sodium lithium magnesium sulfide (NaLiMgS2) (P3m1) by GGA-PBEsol → static k value 8
copper niobium oxide (CuNbO3) (C2/m), (001) plane strained biaxially by +2.4%, remaining dimensions unchanged by GGA-PBEsol (remark: doubtful) → static k value 18